{"compound": "orthorhombic ZnHgTe2", "space_group": "No. 31", "system": "(100) facet, 4.4 Å thick film", "method": "GGA-PBEsol", "calculated smallest valence-to-conduction band gap at the same k-point [eV]": 1.726}
{"compound": "rhombohedral InAsF6", "space_group": "No. 148", "system": "(11-20) facet, 11.4 Å thick film", "method": "HISS+SOC", "calculated smallest valence-to-conduction band gap at the same k-point [eV]": 5.324}
{"compound": "monoclinic Al2InP2As", "space_group": "No. 8", "method": "HSE06", "calculated smallest valence-to-conduction band gap at the same k-point [eV]": 2.361, "reciprocal of the direction-averaged inverse hole effective mass [m_e]": 0.298}
{"compound": "monoclinic ScYTe3", "space_group": "No. 11", "system": "(010) facet, 4.2 Å thick film", "method": "HISS+SOC", "calculated smallest valence-to-conduction band gap at the same k-point [eV]": 2.320}
{"compound": "SrCa2Te3", "space_group": "Immm", "system": "(010) surface, 16.1 Å film", "method": "HSE03", "calculated smallest valence-to-conduction band gap at the same k-point [eV]": 2.331}
{"compound": "K3LaBr6", "space_group": "R-3", "system": "(11-20) surface, 12.4 Å film", "method": "HSE06", "calculated smallest valence-to-conduction band gap at the same k-point [eV]": 4.772}
{"compound": "orthorhombic VCs3O2S2", "space_group": "No. 44", "system": "(100) facet, 16.3 Å thick film", "method": "HISS", "calculated smallest valence-to-conduction band gap at the same k-point [eV]": 3.688}
{"compound": "rhombohedral PtSn2Se6", "space_group": "No. 148", "method": "HSE06", "calculated smallest valence-to-conduction band gap at the same k-point [eV]": 1.896, "reciprocal of the direction-averaged inverse hole effective mass [m_e]": 0.378}